gas-phase dissociative ionization e⁻ + In(acac) → In + acac⁺ (rearranged) + 2 e⁻, acac: acetylacetonato; r2SCAN-D4//ωB97X-D3(BJ) (remark: not checked against measurements); thermochemical threshold at 0 K: 12.29 eV
clean wurtzite ZnO(10-10) surface, etch step CHF3(g) → CHF2 (on 1 O) + F (on 2 Zn) (CHF3 breaking its C-F bond), 1.34 nm² cell; rev-vdW-DF2//r2SCAN+rVV10 (remark: not checked against measurements; a lower path may exist); activation barrier relative to the adsorbed reactants: 1.95 eV; ΔE‡ measured from the separated reactants: 1.52 eV; reverse barrier height: 2.43 eV; overall barrier height (largest energy of any state relative to any preceding state): 1.95 eV